DFT results

1. tetragonal AsO4Sn (I-4m2, #119): r2SCAN meta-GGA average volume per atom 12.8 Å³/atom
2. Y3Ru2Al (P4/mmm): DFT (PBEsol) average volume per atom 20.3 Å³/atom